DFT results

bilayer of GaSe-type GaInSe2 (Se-Ga-In-Se from the bottom) on ZrSe2 in AbC BccB stacking, site order bottom to top, uppercase = anion, coherently strained layers
functional: rev-vdW-DF2
remark: not checked against measurements; sensitive to the choice of valence shells
energy relative to AbC AbbA stacking: 24.08 meV per unit cell
van der Waals gap (distance between facing atomic planes): 3.176 Å

parallel bilayer of GaSe-type InS on ZrSe2 in AbC CaaC stacking, site order bottom to top, uppercase = anion, coherently strained layers
functional: optB86b-vdW
remark: not checked against measurements; sensitive to the choice of valence shells
energy relative to AbC AbbA stacking: 86.81 meV per unit cell
van der Waals gap (distance between facing atomic planes): 3.603 Å

bilayer of GaSe-type GaInS2 (S-In-Ga-S from the bottom) on SnSe2 in AbC CaaC stacking, site order bottom to top, uppercase = anion, coherently strained layers
functional: HSE06-D3(BJ) on r2SCAN+rVV10 geometries
remark: not checked against measurements; sensitive to the layer spacing, which this method didn't relax
energy relative to AbC AbbA stacking: 115.50 meV per unit cell

a bilayer of GaSe-type Ga2SeTe (Te-Ga-Ga-Se from the bottom) on SnSe2 midway between AbC AbbA and AbC BccB stacking, sites lettered from the bottom, anions in capitals, strained to a common lattice
functional: HSE06-D3(BJ) on r2SCAN+rVV10 geometries
remark: not checked against measurements; sensitive to the layer spacing, which this method didn't relax
energy relative to AbC AbbA stacking: 34.85 meV per unit cell

bilayer of GaSe-type Ga2SSe (S-Ga-Ga-Se from the bottom) on ZrS2 in AbC CaaC stacking, site order bottom to top, uppercase = anion, coherently strained layers
functional: r2SCAN+rVV10
remark: not checked against measurements
energy relative to AbC AbbA stacking: 73.15 meV per unit cell
van der Waals gap (distance between facing atomic planes): 3.687 Å
electrostatic potential jump from the vacuum below to the vacuum above: 335.3 mV

bilayer of GaSe-type Ga2SSe (Se-Ga-Ga-S from the bottom) on SnS2 midway between AbC AbbA and AbC BccB stacking, site order bottom to top, uppercase = anion, coherently strained layers
functional: HSE06-D3(BJ) on r2SCAN+rVV10 geometries
remark: not checked against measurements; sensitive to the layer spacing, which this method didn't relax
energy relative to AbC AbbA stacking: 22.88 meV per unit cell